Task: estimate the r2SCAN+rVV10 result for calcium lanthanum selenide (CaLaSe₂) (I4₁/amd, tetragonal).
Answer: V/N 27 Å³ per atom

Task: estimate the DFT-r2SCAN result for CaSbO2Br (P21/m).
Answer: V/N 20 Å³ per atom